{"compound": "Os3Pd4", "space_group": "C2/m", "method": "HSE12s", "computed bandgap energy [eV]": 0.00}
{"compound": "Zr2NiAs2", "space_group": "P6_3/mmc", "method": "LDA", "computed bandgap energy [eV]": 0.00}
{"compound": "Cd3PbTe4", "space_group": "P-43m", "method": "MN12-SX", "computed bandgap energy [eV]": 1.05}
{"compound": "Pb4CdS3Se2", "space_group": "R3m", "system": "+1.5% equibiaxial strain in (11-20)", "method": "LAK", "computed bandgap energy [eV]": 1.14}
{"compound": "Co3AgAl4", "space_group": "P4/mmm", "method": "HSE06", "computed bandgap energy [eV]": 0.00}
{"compound": "Sc3Zr2Co2", "space_group": "C2/m", "system": "at 8 GPa", "method": "r²SCAN", "computed bandgap energy [eV]": 0.00}
{"compound": "Ni3HgAlGa", "space_group": "Pmmm", "system": "+0.5% equibiaxial strain in (001)", "method": "r²SCAN", "computed bandgap energy [eV]": 0.00}
{"compound": "Sc2AsSb", "space_group": "R-3m", "system": "+1.5% biaxial (10-10) strain at constant perpendicular cell length", "method": "HSE06", "computed bandgap energy [eV]": 0.00}
{"compound": "Ta4Mn", "space_group": "I4/m", "method": "HISS", "computed bandgap energy [eV]": 0.00}
{"compound": "HfZrTaS6", "space_group": "P3m1", "system": "at 1 GPa", "method": "PBEsol", "computed bandgap energy [eV]": 0.00}
{"compound": "CsKLaBiTe4", "space_group": "P2/m", "method": "mBEEF", "computed bandgap energy [eV]": 1.69}
{"compound": "Ag2CdGeS3Te", "space_group": "P1", "method": "PBEsol", "remark": "doubtful: the gap is so narrow that the bands may be crossed or inverted", "computed bandgap energy [eV]": 0.02}
{"compound": "FeCo2Ni2", "space_group": "R3m", "method": "HSEsol", "computed bandgap energy [eV]": 0.00}
{"compound": "Cu2HgSiSSe3", "space_group": "Cm", "method": "r2SCAN-L", "computed bandgap energy [eV]": 0.28}
{"compound": "TlGaF6", "space_group": "R-3", "system": "+3% equibiaxial strain in (0001)", "method": "HSE06", "computed bandgap energy [eV]": 4.85}
{"compound": "stibnite Sb2S3", "system": "+0.75% equibiaxial strain in (100)", "method": "HSE06+D3(BJ)", "computed bandgap energy [eV]": 1.83, "measured": "unstrained Sb2S3 (antimonite, Pnma): band gap = 1.7 eV"}